At the HSE06+SOC level, mobile electrons in SnAgY (space group P6₃mc) shows a 600 K Seebeck coefficient when doped to 1e+18 carriers per cubic centimeter of -23 μV/K, a 600 K Seebeck coefficient when doped to 1e+19 carriers per cubic centimeter of -23 μV/K, a 600 K Seebeck coefficient when doped to 1e+20 carriers per cubic centimeter of -24 μV/K and a 600 K Seebeck coefficient when doped to 1e+21 carriers per cubic centimeter of -26 μV/K.